Mg2Zn4S5Te (P3)
functional: HSE
computed largest energy gap near the Fermi level: 3.372 eV
computed electronic gap between occupied and empty levels: 3.372 eV

BeTlBr₃(001) surface (#12), 10.8 Å thick film
functional: HSE
computed E_gap: 4.71 eV

Ru9Zn7Sb8 (Fm-3m), Sn substituting for Sb (4-fold site), 1 in 8
functional: PET-MAD-S 1.6 (machine-learned potential)
ΔE_sub: 0.31 eV

MnGeTe₃ (#148)
functional: rVV10
electronic DOS in a window of about ±0.2 eV centered on the Fermi energy: 0.459 states/eV per atom
spin polarization near the Fermi level: 53.34 %
isotropic shear modulus μ (Hill approximation): 13.98 GPa
E_VRH: 36.61 GPa
second-order elastic constant C11: 77.82 GPa
second-order elastic constant C12: 26.68 GPa

Cu₂MoSe₄ (#111), sheet, 1-layer
functional: LDA
computed smallest direct gap: 1.335 eV

Sc2CuGa3 (P3m1), (11-20) surface, 10.5 Å film
functional: HISS
computed E_gap: 0.00 eV

MgPt₂ (#141), neutral platinum vacancy (V_Pt) (next to 6 Mg and 6 Pt), 24-atom supercell
functional: HSE
electronic DOS in a window of about ±0.4 eV centered on the Fermi energy: 0.327 states/eV per atom

Ge₂MnSe₄ (#166), tantalum-on-manganese substitution (Ta_Mn), substituted fraction x = 1/4
functional: rVV10
ΔE_sub: -0.47 eV

IrRhPd (P-3m1), (10-10) surface, 4.7 Å film
functional: HSE
work function: 5.12 eV

Ti₂SbS (#160)
functional: GGA-PBEsol
electronic DOS in a window of about ±0.4 eV centered on the Fermi energy: 0.643 states/eV per atom

Hg₂ZnSeTe₂(010) surface (#8), 4.4 Å thick film
functional: HSE
computed E_gap: 2.31 eV

Hf6Ti6Al3In (Fmm2)
functional: PET-OMAD-S (machine-learned potential)
isotropic shear modulus μ (Hill approximation): 51.97 GPa
E_VRH: 134.0 GPa
maximum phonon frequency at Γ (simulation cell): 322.3 cm-1
ΔH_mix relative to Hf₃Ti₃Al₂ (Pmm2) and Hf₃Ti₃In₂ (Pmm2): 4.803 meV atom⁻¹
Poisson's ratio from the Hill-averaged bulk and shear moduli: 0.290
longitudinal sound speed in the polycrystalline material: 4.487 km/s

Hf4BiAsP2 (P-6m2), (11-20) surface, 9.3 Å film
functional: SG4
electronic DOS in a window of about ±0.2 eV centered on the Fermi energy: 0.418 states/eV per atom

Ta2WMoS8 (P3m1), neutral Mo-on-Ta antisite (site 1 of 2), 48-atom cell
functional: r2SCAN+D3(BJ)
mean radial shift ⟨Δr⟩ of the defect's first neighbours (negative if inward): -0.025 angstrom
largest displacement of a host atom: 0.031 angstrom

Cs₅AuAs₂(112̄0) surface (#166), 6.1 Å thick film
functional: HSE12
computed smallest direct gap: 0.426 eV

NiAu₂Zn₃(110) surface (#123), 8.5 Å thick film
functional: GGA-PBEsol
remark: doubtful
electronic DOS in a window of about ±0.2 eV centered on the Fermi energy: 0.425 states/eV per atom

Sb₂SeTe₂ (#2), sheet, 2 ML
functional: MGGAC
ionization potential (IP): 5.14 eV

YZrZn (#63), hafnium-on-zirconium substitution (Hf_Zr), substituted fraction x = 1/12
functional: AM05
remark: doubtful: it includes the strain energy of another functional's geometry
ΔE_sub: 0.08 eV

Heusler UNi₂In(110) surface, 6.8 Å thick film
functional: LDA
electronic DOS in a window of about ±0.2 eV centered on the Fermi energy: 1.967 states/eV per atom
spin polarization near the Fermi level: 58.64 %
largest local magnetic moment (spin contribution): 1.844 μB

YbMn₂Ge₂(100) surface (#139), 5.8 Å thick film
functional: PET-OMat-S (machine-learned potential)
surface energy: 1.65 J/m²

Zr₇C₃N₄ (#8), neutral carbon vacancy (V_C) (site 2 of 3), relative to the pure elements, supercell of 42 atoms
functional: GGA-PBEsol
defect formation enthalpy ΔHf: 1.59 eV

Sr₃SeTe₂ (#71)
functional: GW (G0W0@PBEsol)
computed smallest direct gap: 3.406 eV

LaIrZn (#157), gallium-on-zinc substitution (Ga_Zn), substituted fraction x = 1/9
functional: vdW-DF
remark: doubtful: it includes the strain energy of another functional's geometry
ΔE_sub: -0.23 eV

Mn₂Ga₂Si (#164)
functional: GGA-PBEsol
polycrystalline transverse sound velocity: 3.085 km/s
θD^el: 427.8 K

ScCo₂Ga₃ (#63)
functional: MACE-MPA-0 (machine-learned potential)
isotropic shear modulus μ (Hill approximation): 45.46 GPa
E_VRH: 120.0 GPa
Poisson's ratio from the Hill-averaged bulk and shear moduli: 0.319
longitudinal sound speed in the polycrystalline material: 4.960 km/s
polycrystalline transverse sound velocity: 2.555 km/s
θD^el: 347.1 K

AuAg4In (C2/m), (100) surface, 8.7 Å film
functional: r2SCAN+SOC
remark: doubtful: it includes the strain energy of another functional's geometry
surface energy: 0.94 J/m²

ScZr₃Rh₁₂ (#123), neutral rhodium vacancy (V_Rh) (site 1 of 5), relative to the pure elements, supercell of 32 atoms
functional: PET-MAD-S 1.6 (machine-learned potential)
defect formation enthalpy ΔHf: 2.10 eV

TiRh₄Zn₂Ge (#123), lead-on-germanium substitution (Pb_Ge), substituted fraction x = 1/4
functional: r²SCAN
electronic DOS in a window of about ±0.4 eV centered on the Fermi energy: 0.338 states/eV per atom

Ga₃AlBAs₅(010) surface (#8), 5.8 Å thick film
functional: WC
remark: doubtful: the gap is so narrow that the bands may be crossed or inverted
computed E_gap: 0.13 eV

CsCuBr₃(100) surface (#139), 14.6 Å thick film
functional: r²SCAN
conduction band minimum below the vacuum level: 5.85 eV

BaPt₃ (#12), neutral platinum vacancy (V_Pt) (site 2 of 3), supercell size: 36 atoms, chemical potential limit: Pt-rich
functional: GGA-PBEsol
defect formation enthalpy ΔHf: 0.64 eV

CsAcS2 (R3m), (11-20) surface, 6.6 Å film
functional: r²SCAN
conduction band minimum below the vacuum level: 1.47 eV